{"formula": "SrFeO2Cl", "sg": "C2/m", "xc": "CHGNet 0.3.0 (machine-learned potential)", "remark": "not the ground state", "compression modulus [GPa]": 48}
{"formula": "Cs3H2F (001)", "sg": "Immm", "case": "13.0 Å film", "xc": "r2SCAN+D3(BJ)-ATM", "theoretical E_gap [eV]": 2.75}